Formula	System	Functional	Remark	Result
the reaction CH3C(O)CHC(CH2)O* + O* → CH2C(O)CHC(CH2)O* + OH* on Rh(111)	-	RPBE//rev-vdW-DF2	not checked against measurements	ΔE of reaction with adsorbates at infinite separation 0.18 eV
bond-breaking step that turns adsorbed CH3C(O)CHCCH into adsorbed CH3CCHCCH plus oxygen adatom on Al/Ir-terminated IrAl(110)	-	RPBE//rev-vdW-DF2	not checked against measurements	ΔE of reaction with adsorbates at infinite separation 0.28 eV
reaction Rh(CH2CHCH2)* + H* → Rh* + CH3CHCH2* on Si-terminated MnP-type RhSi(011) (axes b < a < c)	-	RPBE//rev-vdW-DF2	this method puts whole depositions too far uphill	ΔE of reaction with adsorbates at infinite separation 0.72 eV
a-SiOCN containing 11 at.% H (Si40O40N18C10H14 cell)	reaction Si-O + H2O → Si-OH + H-O of one molecule with one Si-O bond, at a single typical bond 1.63 Å long, where the attacked Si has 2 Si–O, 1 Si–N and 1 Si–C bonds and the leaving O has 2 O–Si bonds 126° apart	rev-vdW-DF2 on r²SCAN+rVV10 geometries	the same calculation in r2SCAN+rVV10 missed its lab check on reaction energies; the glass is a bond-switching model; the attacked bond doesn't fully break	energy change on reaction, starting from the free gas and the gas-free glass (negative when favoured) 0.94 eV
clean Mo(110)	reaction F* + BF2* → BF3 (ligand's removal by a reducing agent's fragment; following BF3 → BF2* + F*; the grafted B is bonded to two Mo of the surface), cell cross-section 1.12 nm² parallel to the surface	RPBE//r²SCAN+rVV10	not checked against measurements	reaction energy to the separated products -0.10 eV; reaction energy to the adsorbed products, before desorption -0.02 eV; energy needed to release the adsorbed product into the gas phase -0.08 eV
the reaction AlBrI* → AlI* + Br* on Al/Sc-terminated Al3Sc(111)	-	RPBE//rev-vdW-DF2	this method puts whole depositions too far uphill	ΔE of reaction with adsorbates at infinite separation -0.17 eV
otherwise clean Si(001)-2×1	reaction SiH2Cl* → SiH2* + Cl* (decomposition of an adsorbed fragment; the group's Cl moves to a surface Si atom that is three or more bonds from its site, and its Si atom bonds to a surface Si atom that is two bonds from its site) at the two atoms of one dimer (Ge-SiH2Cl and Ge-Cl), 2.36 nm² cell	HSE06-D3(BJ)//r²SCAN+rVV10	not checked against measurements	best-site reaction energy to the product, among the sites sampled -0.82 eV
reaction Ta(N(CH3)2)5* → Ta(CH3NCH2)(N(CH3)2)4* + H* on Si-terminated TaSi2(10-12)	-	RPBE//rev-vdW-DF2	this method puts whole depositions too far uphill	ΔE of reaction with adsorbates at infinite separation 0.56 eV